First-principles data

Ag₂CdZn₃Ga₂S₈ (P1), F_S defect, Wyckoff position 1a (0.85, 0.82, 0.74)
functional: r2SCAN with HSE06 band edges
emission width at 300 K (hole capture at charge -1): 0.40 eV